Computed values

formula & symmetry & method & result \\
\hline
monoclinic In2SiTe6 & C2/c, monoclinic & r2SCAN+rVV10 & electron effective mass along a direction 4° from [100] 0.29 m_0; b-axis electron effective mass 1.1 m_0; electron effective mass in a direction tilted 4 degrees from the perpendicular to the ab plane 2.2 m_0 \\
orthorhombic AgLi2GeF8 & Cmmm, orthorhombic & r²SCAN & a-axis electron effective mass 12 m_0; effective electron mass in the c direction 34 m_0 \\
triclinic C4H4N6O7 & P-1, triclinic & r2SCAN+rVV10 & electron effective mass in a direction tilted 12 degrees from the c axis 8.7 m_0; conduction-band effective mass at 18° from [11−1] 18 m_0; conduction-band effective mass at 4° from [1−10] 35 m_0 \\
monoclinic RbCsSiSeS2 & C2/m, monoclinic & r2SCAN+rVV10 & electron effective mass at 20° from the normal to the bc plane 0.75 m_0; b-axis electron effective mass 1.3 m_0; electron effective mass in a direction tilted 20 degrees from the c axis 4.4 m_0 \\
monoclinic C12H15Cl2O4P & P2_1, monoclinic & r2SCAN+rVV10 & b-axis electron effective mass 4.7 m_0; electron effective mass perpendicular to the bc plane 18 m_0 \\
monoclinic AuRbS3 & C2/c, monoclinic & r2SCAN+rVV10 & conduction-band effective mass at 3° from [101] 0.49 m_0; b-axis electron effective mass 0.99 m_0; conduction-band effective mass at 11° from [10−1] 1.2 m_0 \\
Rb2In2Sb2O & C2/m & r2SCAN+rVV10 & b-axis electron effective mass 0.12 m_0; conduction-band effective mass at 14° from [101] 0.61 m_0; conduction-band effective mass at 17° from [10−1] 1.0 m_0 \\
monoclinic Ba3OSe2 & C2/c, monoclinic & r2SCAN+rVV10 & electron effective mass at 13° from the normal to the bc plane 0.73 m_0; electron effective mass in a direction tilted 13 degrees from the c axis 1.9 m_0; b-axis electron effective mass 4.6 m_0 \\
monoclinic La2Cl5 & P2_1/m, monoclinic & r2SCAN+rVV10 & b-axis electron effective mass 2.3 m_0 \\
hexagonal PuCeCl6 & P-6, hexagonal & r2SCAN+U & effective electron mass in the c direction 5.7 m_0 \\
C40H32N2O4 & P-1 & r2SCAN+rVV10 & conduction-band effective mass at 18° from [110] 15 m_0; electron effective mass in a direction tilted 9 degrees from the perpendicular to the ab plane 34 m_0; conduction-band effective mass at 19° from [1−10] 36 m_0 \\
orthorhombic NpBiAgS4 & Imma, orthorhombic & r2SCAN+rVV10 & b-axis electron effective mass 4.7 m_0; effective electron mass in the c direction 9.7 m_0; a-axis electron effective mass 22 m_0 \\
hexagonal KRb4CsSb2 & P-6m2, hexagonal & r2SCAN+rVV10 & in-plane (ab) electron effective mass 0.21 m_0; effective electron mass in the c direction 0.14 m_0 \\
monoclinic VNbO4 & P2_1/c, monoclinic & r2SCAN+U & electron effective mass along a direction 7° from [100] 1.6 m_0; electron effective mass in a direction tilted 7 degrees from the perpendicular to the ab plane 9.5 m_0; b-axis electron effective mass 15 m_0 \\
tetragonal RhFeMgO4 & P4_122, tetragonal & r2SCAN+U & effective electron mass in the c direction 19 m_0 \\
monoclinic TeO3 & C2/m, monoclinic & r2SCAN+rVV10 & b-axis electron effective mass 0.41 m_0; a-axis electron effective mass 0.41 m_0; electron effective mass perpendicular to the ab plane 0.65 m_0 \\
Hf2Ni2AlBi & I-42d & r²SCAN & in-plane (ab) electron effective mass 0.46 m_0; effective electron mass in the c direction 1.2 m_0 \\
rhombohedral SnBi2Se4 & R-3m, rhombohedral & r2SCAN+rVV10 & in-plane (ab) electron effective mass 0.14 m_0; effective electron mass in the c direction 0.83 m_0 \\
triclinic WCrK2N4 & P1, triclinic & r²SCAN & effective electron mass along a direction 17° from [010] 0.68 m_0; electron effective mass along a direction 3° from [100] 0.95 m_0; electron effective mass in a direction tilted 17 degrees from the perpendicular to the ab plane 1.9 m_0 \\
trigonal Pb2KCsAs2 & P3m1, trigonal & r2SCAN+rVV10 & in-plane (ab) electron effective mass 0.25 m_0; effective electron mass in the c direction 0.60 m_0 \\
Li4Cu3CrO8 & R-3m & r²SCAN & in-plane (ab) electron effective mass 1.1 m_0; effective electron mass in the c direction 16 m_0 \\
tetragonal RbFr3Se2 & P-4m2, tetragonal & r2SCAN+rVV10 & in-plane (ab) electron effective mass 0.29 m_0; effective electron mass in the c direction 0.30 m_0 \\
tetragonal NpK2S4 & I4/mmm, tetragonal & r2SCAN+rVV10 & in-plane (ab) electron effective mass 3.5 m_0 \\
triclinic C4H11AuBIN2 & P-1, triclinic & r2SCAN+rVV10 & electron effective mass along a direction 3° from [100] 0.45 m_0; effective electron mass at 15° to the b* axis 4.7 m_0; electron effective mass in a direction tilted 11 degrees from the perpendicular to the ab plane 10 m_0 \\